Computed values

K2Sb2Fe2O7 in P-3m1 / PBE+U / computed k-mesh bandgap (can be wider than the actual bandgap, values under 0.1 eV given as 0): 3.37 eV